Calculated properties

crystal & symmetry & system & theory & remark & work function φ [eV] & experiment \\
\hline
cubic WO2 & Fm-3m & (111) surface, 14.1 Å thick layer & PBEsol & - & 3.47 & WO2 (P21/c): work function = 4.95 eV \\
V2Pd3 & Cmcm & (001) surface, 8.7 Å film & MS-B86bl & - & 4.60 & - \\
trigonal Ta3MoGa2C2 & P3m1 & (11-20) surface, 6.2 Å thick layer & PBEsol & - & 3.94 & - \\
Co3Ni2Al5 & - & thin (101)-oriented layer, ~11 Å thick ({510} of the parent cubic lattice), outermost Al replaced by In & r2SCAN & doubtful & 4.32 & - \\
tetragonal VNi & P4/nmm & (110) surface, 10.4 Å thick layer & MVS & - & 4.85 & - \\
VMoC & P3m1 & (11-20) surface, 7.4 Å film & r²SCAN+SOC & - & 3.88 & - \\
HfNb2Ge & Cmcm & (001) surface, 8.1 Å film & r2SCAN & - & 4.17 & - \\
TaPtCuZn & F-43m & (110) surface, 4.3 Å film & AM05 & - & 4.47 & - \\
tetragonal AuCuIn & I4/mmm & (001) surface, 20.4 Å thick layer & vdW-DF-cx & - & 4.22 & - \\
orthorhombic AgCo2NiF8 & Cmmm & (100) surface, 9.9 Å thick layer & PBEsol & not the ground state & 6.62 & - \\
tetragonal Sc2Cu2In & P4/mbm & (101) surface, 12.3 Å thick layer & PBEsol & - & 3.41 & - \\
tetragonal YBiSe & P4/nmm & (100) surface, 10.6 Å thick layer & r2SCAN & - & 4.65 & - \\